First-principles data

With r²SCAN, we obtain for CoSi2 on a Si(110) substrate, with segregated Sb an energy per unit interface area of 1.22 J m-2.
Calculations on P-6m2 MoP(0001) on P63/mmc BaNiO3(10-10) with r²SCAN+rVV10 yield a minimum distance across the interface d_min of 1.92 Å and an interfacial dipole shift of 1.71 eV.
Calculations on InSb0.875P0.125/InSb, pseudomorphic on InSb(001) with HSE06 with spin–orbit coupling (remark: a layer has next to no gap) yield a conduction-band edge of the second layer above that of the first layer of 0.124 eV, a valence-band edge of the first layer above that of the second layer of -0.008 eV, a calculated bandgap of the first layer of -0.039 eV and a calculated bandgap of the second layer of 0.077 eV.
Calculations on a SiO2(110) [I-42d]/GeO2(100) [P42/mnm] stack with r²SCAN+rVV10 with HSE06 band edges yield a valence-band edge of the film above that of the substrate of -0.43 eV and a conduction-band edge of the film above that of the substrate of 3.65 eV.